Computed values

At the r2SCAN meta-GGA level, BaMgAg2In (I-4m2) shows an electrons per atom (filled shells, Ba 5p) of 6.0, a band centre from the Fermi level (filled shells, Ba 5p) of -13.91 eV, an electrons per atom (filled shells, Ag 4d) of 9.9, a band centre from the Fermi level (filled shells, Ag 4d) of -5.07 eV, an electrons per atom (filled shells, In 5s) of 1.6 and a band centre from the Fermi level (filled shells, In 5s) of -5.36 eV.

According to r2SCAN meta-GGA, Mg4Zn3 (P63/m) has an electrons per atom (filled shells, Zn 3d) of 10 and a band centre from the Fermi level (filled shells, Zn 3d) of -7.66 eV.

At the r²SCAN+U level, Ra2Cu2VF12 (P-1) shows an electrons per atom (filled shells, Cu 3d) of 9.1, a band centre from the valence band top (filled shells, Cu 3d) of -3.06 eV, an electrons per atom (filled shells, V 3d) of 2.7, a band centre from the valence band top (filled shells, V 3d) of -4.06 eV, an electrons per atom (filled shells, F 2p) of 5.7 and a band centre from the valence band top (filled shells, F 2p) of -3.45 eV.

According to r2SCAN meta-GGA, Sc2Ni3Ga (P63/mmc) has an electrons per atom (filled shells, Ga 4p) of 2.8 and a band centre from the Fermi level (filled shells, Ga 4p) of -3.23 eV.

According to r²SCAN+rVV10, Rb2GeOSeS (C2/m) has an electrons per atom (filled shells, O 2p) of 5.0, a band centre from the valence band top (filled shells, O 2p) of -3.21 eV, an electrons per atom (filled shells, Se 4p) of 4.9, a band centre from the valence band top (filled shells, Se 4p) of -0.86 eV, an electrons per atom (filled shells, S 3p) of 4.9 and a band centre from the valence band top (filled shells, S 3p) of -1.08 eV.

At the r2SCAN meta-GGA level, Y3CoGa5 (P-62m) shows an electrons per atom (filled shells, Y 4d) of 2.1, a band centre from the Fermi level (filled shells, Y 4d) of -2.09 eV, an electrons per atom (filled shells, Co 3d) of 8.0, a band centre from the Fermi level (filled shells, Co 3d) of -1.14 eV, an electrons per atom (filled shells, Ga 4s) of 1.0 and a band centre from the Fermi level (filled shells, Ga 4s) of -6.48 eV.

According to r2SCAN meta-GGA, SrRh6Sb3As (P-6m2) has an electrons per atom (filled shells, Rh 4d) of 8.4, a band centre from the Fermi level (filled shells, Rh 4d) of -2.69 eV, an electrons per atom (filled shells, Sb 5s) of 1.5, a band centre from the Fermi level (filled shells, Sb 5s) of -10.49 eV, an electrons per atom (filled shells, Sb 5p) of 3.4 and a band centre from the Fermi level (filled shells, Sb 5p) of -4.29 eV.

According to r²SCAN+rVV10, Tl4OSe (P21/m) has an electrons per atom (filled shells, Se 4p) of 4.5 and a band centre from the valence band top (filled shells, Se 4p) of -2.28 eV.

At the r²SCAN+rVV10 level, Tl2PoBr6 (P21/c) shows an electrons per atom (filled shells, Tl 6s) of 2.0, a band centre from the valence band top (filled shells, Tl 6s) of -3.22 eV, an electrons per atom (filled shells, Tl 6p) of 0.8, an electrons per atom (filled shells, Po 6p) of 2.7, an electrons per atom (filled shells, Br 4p) of 5.3 and a band centre from the valence band top (filled shells, Br 4p) of -1.50 eV.

According to r2SCAN meta-GGA, SrPd2S4 (P21/m) has an electrons per atom (filled shells, Pd 4d) of 8.9, a band centre from the valence band top (filled shells, Pd 4d) of -2.51 eV, an electrons per atom (filled shells, S 3p) of 4.6 and a band centre from the valence band top (filled shells, S 3p) of -3.14 eV.

At the r2SCAN meta-GGA level, arsenopyrite-type RuAsS shows an electrons per atom (filled shells, S 3p) of 4.2 and a band centre from the valence band top (filled shells, S 3p) of -4.64 eV.

At the r2SCAN meta-GGA level, Sr2AgRhO5 (Cmcm) shows an electrons per atom (filled shells, Ag 4d) of 9.6, a band centre from the Fermi level (filled shells, Ag 4d) of -3.44 eV, an electrons per atom (filled shells, Rh 4d) of 6.9, a band centre from the Fermi level (filled shells, Rh 4d) of -3.65 eV, an electrons per atom (filled shells, O 2p) of 5.0 and a band centre from the Fermi level (filled shells, O 2p) of -2.96 eV.

According to r²SCAN+rVV10, C2H3ClCu2N4S (C2/c) has an electrons per atom (filled shells, Cu 3d) of 9.7, a band centre from the valence band top (filled shells, Cu 3d) of -1.03 eV, an electrons per atom (filled shells, C 2p) of 2.6, a band centre from the valence band top (filled shells, C 2p) of -6.19 eV, an electrons per atom (filled shells, N 2p) of 3.1 and a band centre from the valence band top (filled shells, N 2p) of -6.06 eV.

According to r²SCAN+rVV10, La2HgS4 (C2/m) has an electrons per atom (filled shells, La 5d) of 1.7, an electrons per atom (filled shells, La 4f) of 0.2, a band centre from the valence band top (filled shells, La 4f) of -0.94 eV, an electrons per atom (filled shells, Hg 5d) of 9.9, a band centre from the valence band top (filled shells, Hg 5d) of -6.39 eV and an electrons per atom (filled shells, S 3p) of 4.8.

At the r2SCAN meta-GGA level, LiBiPt2O4 (P4/nmm) shows an electrons per atom (filled shells, Bi 6s) of 1.8, a band centre from the valence band top (filled shells, Bi 6s) of -10.19 eV, an electrons per atom (filled shells, Bi 6p) of 1.7, a band centre from the valence band top (filled shells, Bi 6p) of -4.83 eV, an electrons per atom (filled shells, Pt 5d) of 8.3 and a band centre from the valence band top (filled shells, Pt 5d) of -3.15 eV.

According to r²SCAN+rVV10, C10H11Cl5N2Re (P21/m) has an electrons per atom (filled shells, C 2p) of 2.7, a band centre from the valence band top (filled shells, C 2p) of -5.32 eV, an electrons per atom (filled shells, Cl 3p) of 5.5 and a band centre from the valence band top (filled shells, Cl 3p) of -2.55 eV.

At the r2SCAN meta-GGA level, K2Ag4S3 (C2/m) shows an electrons per atom (filled shells, K 3p) of 6.0, a band centre from the valence band top (filled shells, K 3p) of -14.06 eV, an electrons per atom (filled shells, Ag 4d) of 9.8, a band centre from the valence band top (filled shells, Ag 4d) of -4.11 eV, an electrons per atom (filled shells, S 3p) of 5.1 and a band centre from the valence band top (filled shells, S 3p) of -2.75 eV.

According to r²SCAN+rVV10, Tl4Te2Se5 (Cm) has an electrons per atom (filled shells, Tl 6s) of 1.9, a band centre from the valence band top (filled shells, Tl 6s) of -4.95 eV, an electrons per atom (filled shells, Tl 6p) of 1.1, an electrons per atom (filled shells, Te 5s) of 1.8, a band centre from the valence band top (filled shells, Te 5s) of -11.95 eV and an electrons per atom (filled shells, Te 5p) of 3.6.

According to r2SCAN meta-GGA, RbTl(SeO4)2 (R-3) has an electrons per atom (filled shells, Rb 4p) of 6.0, a band centre from the valence band top (filled shells, Rb 4p) of -7.64 eV, an electrons per atom (filled shells, Tl 6s) of 0.7, a band centre from the valence band top (filled shells, Tl 6s) of -5.56 eV, an electrons per atom (filled shells, Tl 6p) of 0.7 and a band centre from the valence band top (filled shells, Tl 6p) of -4.08 eV.

According to r2SCAN meta-GGA, RbPtIrO6 (P312) has an electrons per atom (filled shells, Rb 4p) of 6.0, a band centre from the valence band top (filled shells, Rb 4p) of -9.28 eV, an electrons per atom (filled shells, Pt 5d) of 7.3, a band centre from the valence band top (filled shells, Pt 5d) of -4.70 eV, an electrons per atom (filled shells, Ir 5d) of 6.1 and a band centre from the valence band top (filled shells, Ir 5d) of -4.99 eV.

At the r2SCAN meta-GGA level, Rb2Rh(IO3)6 (R-3) shows an electrons per atom (filled shells, Rb 4p) of 6.0, a band centre from the valence band top (filled shells, Rb 4p) of -8.55 eV, an electrons per atom (filled shells, Rh 4d) of 6.9, a band centre from the valence band top (filled shells, Rh 4d) of -3.06 eV, an electrons per atom (filled shells, I 5p) of 2.2 and a band centre from the valence band top (filled shells, I 5p) of -5.41 eV.

According to r²SCAN+U, KNaV4O9·2H2O (C2/c) has an electrons per atom (filled shells, K 3p) of 6.0, a band centre from the valence band top (filled shells, K 3p) of -12.40 eV, an electrons per atom (filled shells, V 3d) of 3.0, a band centre from the valence band top (filled shells, V 3d) of -3.46 eV, an electrons per atom (filled shells, O 2p) of 4.9 and a band centre from the valence band top (filled shells, O 2p) of -4.02 eV.

At the r²SCAN+rVV10 level, FrMgSb (P4/nmm) shows an electrons per atom (filled shells, Sb 5s) of 1.8, a band centre from the valence band top (filled shells, Sb 5s) of -8.32 eV, an electrons per atom (filled shells, Sb 5p) of 4.9 and a band centre from the valence band top (filled shells, Sb 5p) of -1.38 eV.

According to r2SCAN meta-GGA, Sm2Mo4O15 (P-1) has an electrons per atom (filled shells, Sm 5d) of 1.1, a band centre from the valence band top (filled shells, Sm 5d) of -2.92 eV, an electrons per atom (filled shells, Mo 4d) of 3.4, a band centre from the valence band top (filled shells, Mo 4d) of -3.75 eV, an electrons per atom (filled shells, O 2p) of 4.7 and a band centre from the valence band top (filled shells, O 2p) of -2.04 eV.

At the r²SCAN+rVV10 level, C12H24Cl4CuN6O8S2 (P-1) shows an electrons per atom (filled shells, N 2p) of 4.2, a band centre from the valence band top (filled shells, N 2p) of -6.17 eV, an electrons per atom (filled shells, H 1s) of 0.5, a band centre from the valence band top (filled shells, H 1s) of -7.54 eV, an electrons per atom (filled shells, Cu 3d) of 9.3 and a band centre from the valence band top (filled shells, Cu 3d) of -2.24 eV.

At the r²SCAN+rVV10 level, InSn4Se5 (Immm) shows an electrons per atom (filled shells, In 5s) of 1.5, a band centre from the Fermi level (filled shells, In 5s) of -4.36 eV, an electrons per atom (filled shells, In 5p) of 1.4, an electrons per atom (filled shells, Sn 5s) of 1.9, a band centre from the Fermi level (filled shells, Sn 5s) of -6.24 eV and an electrons per atom (filled shells, Sn 5p) of 1.8.

At the r²SCAN+U level, Na2NiMn2O6 (C2/m) shows an electrons per atom (filled shells, Ni 3d) of 8.2, a band centre from the valence band top (filled shells, Ni 3d) of -2.45 eV, an electrons per atom (filled shells, Mn 3d) of 4.8, a band centre from the valence band top (filled shells, Mn 3d) of -4.12 eV, an electrons per atom (filled shells, O 2p) of 5.0 and a band centre from the valence band top (filled shells, O 2p) of -3.06 eV.

At the r²SCAN+U level, CuNiSnO4 (Imma) shows an electrons per atom (filled shells, Sn 5p) of 0.9, a band centre from the valence band top (filled shells, Sn 5p) of -4.94 eV, an electrons per atom (filled shells, O 2p) of 5.1 and a band centre from the valence band top (filled shells, O 2p) of -3.46 eV.

At the r²SCAN+rVV10 level, C8H12Br4 (P21/c) shows an electrons per atom (filled shells, C 2p) of 3.1, an electrons per atom (filled shells, H 1s) of 0.7, a band centre from the valence band top (filled shells, H 1s) of -5.08 eV, an electrons per atom (filled shells, Br 4p) of 5.2 and a band centre from the valence band top (filled shells, Br 4p) of -1.37 eV.

According to r²SCAN+rVV10, ZnAl2Te2Se2 (P1) has an electrons per atom (filled shells, Zn 3d) of 10, a band centre from the valence band top (filled shells, Zn 3d) of -6.64 eV, an electrons per atom (filled shells, Al 3p) of 1.7, an electrons per atom (filled shells, Te 5s) of 1.7, a band centre from the valence band top (filled shells, Te 5s) of -10.68 eV and an electrons per atom (filled shells, Te 5p) of 4.6.

According to r2SCAN meta-GGA, AgVTeO6 (P-31c) has an electrons per atom (filled shells, Ag 4d) of 9.8, a band centre from the valence band top (filled shells, Ag 4d) of -1.45 eV, an electrons per atom (filled shells, V 3d) of 2.8, a band centre from the valence band top (filled shells, V 3d) of -4.65 eV, an electrons per atom (filled shells, Te 5s) of 0.7 and a band centre from the valence band top (filled shells, Te 5s) of -10.56 eV.

At the r²SCAN+U level, SrNi(PO4)2 (C2/m) shows an electrons per atom (filled shells, Ni 3d) of 7.9, a band centre from the valence band top (filled shells, Ni 3d) of -4.20 eV, an electrons per atom (filled shells, P 3p) of 1.0, a band centre from the valence band top (filled shells, P 3p) of -5.06 eV, an electrons per atom (filled shells, O 2p) of 5.0 and a band centre from the valence band top (filled shells, O 2p) of -2.95 eV.